Crystal; Space group; Functional; Static permittivity
cubic InAl₃As₄; P4̄3m, No. 215; r2SCANh; 11
monoclinic Ba₂Sn₃O₈; P2₁/m, No. 11; r2SCAN0; 10
BaCuScS3; Cmcm; DFT-r2SCAN; 18
hexagonal LuGaO₃; P6₃cm, No. 185; DFT-r2SCAN; 12